- CoCu2Al intermetallic (Cmmm): SevenNet-l3i5 (machine-learned potential) lowest Γ-point phonon frequency excluding acoustic modes (imaginary reported as negative) 119.5 1/cm
- H4NF (P63mc), (0001)-plane biaxial strain: +0.5%: LDA lowest Γ-point phonon frequency excluding acoustic modes (imaginary reported as negative) 58.20 1/cm, ε∞ (isotropic average) 1.841, directionally averaged long-wavelength refractive index 1.357, ne − no 0.001; vs lab value: unstrained H4NF (solid, P63mc): refractive index = 1.315 (at 589 nm)